Calculated properties

compound  space group  experiment  theory  result
monoclinic Li2CeAcSe4  P2/m  -  r2SCAN+rVV10  mh* (∥ b) 27 mₑ
orthorhombic MgV2O4  Pbcm  -  r2SCAN+U  hole eff. mass (c direction) 11 mₑ; mh* (∥ b) 13 mₑ; hole effective mass along a 17 mₑ
tetragonal MgGaRhO4  P4122  -  DFT-r2SCAN  basal-plane hole effective mass 4.2 mₑ; hole eff. mass (c direction) 3.8 mₑ
monoclinic Rb2CoCl5  P2/m  -  r2SCAN+U+rVV10  hole eff. mass (c direction) 0.99 mₑ; mh* (∥ b) 1.0 mₑ
rhombohedral Rb4Ac3InO8  R-3m  -  DFT-r2SCAN  basal-plane hole effective mass 1.3 mₑ; hole eff. mass (c direction) 2.9 mₑ
rhombohedral RbLaTeSe  R3m  -  r2SCAN+rVV10  basal-plane hole effective mass 0.71 mₑ; hole eff. mass (c direction) 3.9 mₑ
C10H10N2O2S  Cc  -  r2SCAN+rVV10  m*h (8° off [101]) 2.8 mₑ; mh* (∥ b) 4.2 mₑ; m*h (∥ [10−1]) 5.2 mₑ
PbSnTe2  R3m  Pb0.50Sn0.50Te (alloy): hole mass = 0.385 m_e (4.5e+20 carriers per cm³, 77 K, electric susceptibility mass, p-type, infrared reflectivity)  r2SCAN+rVV10  basal-plane hole effective mass 0.36 mₑ; hole eff. mass (c direction) 0.31 mₑ
trigonal CsMnInCl6  P312  -  r2SCAN+U+rVV10  basal-plane hole effective mass 8.7 mₑ; hole eff. mass (c direction) 28 mₑ
Pr2SiO4(CO3)  P-1  -  DFT-r2SCAN  m*h (21° off [111]) 1.5 mₑ; m*h (8° off [1−1−1]) 5.4 mₑ; m*h (26° off [1−11]) 7.9 mₑ
CaCd3(CO3)4  R32  -  DFT-r2SCAN  basal-plane hole effective mass 2.4 mₑ; hole eff. mass (c direction) 5.3 mₑ
monoclinic CaCrO3  C2/c  -  r2SCAN+U  effective mass of holes at 2° to the c-axis 1.6 mₑ; mh* (∥ b) 1.9 mₑ; effective hole mass along a direction tilted 2° from the normal to the b–c plane 7.8 mₑ
triclinic C10H15Br2N3Zn  P-1  -  r2SCAN+rVV10  effective hole mass along a direction tilted 12° from the normal to the b–c plane 2.9 mₑ; hole effective mass at 11° from the normal to the ab plane 5.2 mₑ; hole effective mass mh* at 12° from [010] 15 mₑ
Cs2Bi2PuS6  C2/m  -  r2SCAN+rVV10  valence-band hole effective mass at an angle of 6° to a 0.66 mₑ; mh* (∥ b) 1.0 mₑ; hole effective mass at 6° from the normal to the ab plane 3.9 mₑ
triclinic C16H15ClN2O2S  P-1  -  r2SCAN+rVV10  m*h (8° off [1−10]) 15 mₑ; m*h (9° off [110]) 38 mₑ
MnTl2SnPo4  I-42m  -  r2SCAN+rVV10  basal-plane hole effective mass 0.37 mₑ; hole eff. mass (c direction) 1.9 mₑ